When RhPd2Sn in P4/mmm, no. 123 is calculated with MACE-MPA-0 (machine-learned potential), the mean atomic volume is 16.3 Å3/atom.

When ordered Mg0.25Cd0.75Se0.75S0.25 in R3m, no. 160 is calculated with WC, the mean atomic volume is 27.0 Å3/atom.

We ran GGA-PBEsol on BaRh2GeP in Fmm2, no. 42 and found that its mean atomic volume is 20.1 Å3/atom.

When ordered LiMg0.5Zn0.5As in P-4m2, no. 115 is calculated with LC-ωPBE, the mean atomic volume is 17.7 Å3/atom.

When InBrI2 in Cm, no. 8 is calculated with PET-OMAD-S+D3(BJ) (machine-learned potential), the mean atomic volume is 36.3 Å3/atom.

We ran r²SCAN on CaIn2O4 (calcium indate) in Cmcm, no. 63 and found that its mean atomic volume is 12.6 Å3/atom.

We ran r²SCAN+D3(BJ) on LaAuOSe in P4/nmm and found that its mean atomic volume is 19.5 Å3/atom.

We ran WC on RbSnAs in P3m1, no. 156 and found that its mean atomic volume is 32.9 Å3/atom.

We ran r²SCAN+D4 on InAlGa2P4 in Amm2 and found that its mean atomic volume is 21.4 Å3/atom.

We ran GGA-PBEsol on Li3RhO4 in Cmmm, no. 65 (remark: not the ground state) and found that its mean atomic volume is 8.7 Å3/atom.

When ordered In0.25Ga0.25Al0.5P in Pmm2, no. 25 is calculated with GFN1-xTB (tight binding), the mean atomic volume is 22.7 Å3/atom.

When ordered MgS0.5Te0.5 in I-42d, no. 122 (1 GPa) is calculated with vdW-DF3-opt2, the mean atomic volume is 27.1 Å3/atom.

When SrAu2CuGe in Imm2 is calculated with PET-MAD-S 1.6 (machine-learned potential), the mean atomic volume is 20.9 Å3/atom.

When Al2Ga2As3Sb in Amm2 is calculated with HSE, the mean atomic volume is 24.4 Å3/atom.

We ran r²SCAN on HfAu2 in I4/mmm, no. 139 and found that its mean atomic volume is 18.3 Å3/atom.

When VCuGa2 in P4/mmm, no. 123 is calculated with r²SCAN-L, the mean atomic volume is 13.5 Å3/atom.